First-principles data

According to WC, VZn3 intermetallic (No. 221) has a density of states within about 0.4 eV of the Fermi energy of 0.492 states/eV per atom.

According to GGA-PBEsol, zinc gallate spinel has a static dielectric constant ε_0 of 11.1. In experiments on it, the static permittivity is 9.8 (spinel, ceramic).